First-principles data

When ordered In0.5Ga0.5N (P63mc) (under an applied pressure of 4 GPa) is calculated with DFT-PBEsol, the electron band mass is 0.08 m0. We ran DFT-PBEsol on K2HF (P4/mmm) (+1% (110) biaxial strain) and found that its electron band mass is 0.73 m0. When chalcopyrite LiGaTe2 (I-42d) is calculated with PBE+D3, the electron band mass is 0.23 m0. When AlScTa2O8 (aluminum scandium tantalum oxide) (P2) is calculated with DFT-PBEsol, the electron band mass is 1.82 m0. When ordered Hf0.5Ti0.5O2 (Pmn21) ([001]–[010] shear strain: +3.38%) is calculated with DFT (LDA), the electron band mass is 1.00 m0. We ran PBEsol+U on TiGeSi2O8 (P3m1) (under an applied pressure of 20 GPa) and found that its electron band mass is 0.84 m0. When Rb2AgSbCl6 (Fm-3m) (+2.4% biaxial strain parallel to (111), zero out-of-plane strain) is calculated with DFT-r2SCAN, the electron band mass is 0.36 m0. When Li6CdCl8 (lithium cadmium chloride) (Fm-3m) is calculated with DFT-PBE, the electron band mass is 0.49 m0.